Calculated properties

Within GGA-PBEsol, trigonal InScO3 in P3m1 (remark: without LO-TO splitting) is found to have a highest-frequency Γ mode without LO–TO splitting of 559 cm^-1. Within PET-MAD-S 1.6 (machine-learned potential), monoclinic Cu2InGaO4 in P2/m ([100] axis strained uniaxially by -3%) (remark: without LO-TO splitting) is found to have a highest-frequency Γ mode without LO–TO splitting of 691 cm^-1.